Crystal  Space group  System  Method  Result
TiNiGe  P-62m  constrained to the TiPdGe lattice  SOGGA  density of states within about 0.2 eV of the Fermi level 0.698 states/eV per atom
Pt2Cu2Al  I4/mmm  -  DFT-LDA  density of states within about 0.2 eV of the Fermi level 0.215 states/eV per atom
LaNiBi2  P4/nmm  -  MS2  density of states within about 0.2 eV of the Fermi level 0.653 states/eV per atom
CaLaIrCu  P3m1  -  DFT-LDA  density of states within about 0.2 eV of the Fermi level 0.520 states/eV per atom; mean Fermi velocity 4.597 10⁵ m/s
Sr2Au2ZnSi5  Amm2  ε_[100] = +1%, uniaxial  DFT-LDA  density of states within about 0.2 eV of the Fermi level 0.354 states/eV per atom; energy relative to the unstrained cell 0.381 meV/atom; uniaxial stress, positive in tension 0.730 GPa
Rh2Cu3  R-3m  +1.5% (0001) biaxial strain  HSE06 hybrid DFT  density of states within about 0.2 eV of the Fermi level 0.576 states/eV per atom; energy relative to the unstrained cell 5.857 meV/atom; mean in-plane stress, positive in tension 4.763 GPa
Zr4Nb3  I4/mmm  -  HSE06 hybrid DFT  density of states within about 0.2 eV of the Fermi level 1.497 states/eV per atom
Sb2Se  P4/nmm  -  rVV10  density of states within about 0.2 eV of the Fermi level 0.526 states/eV per atom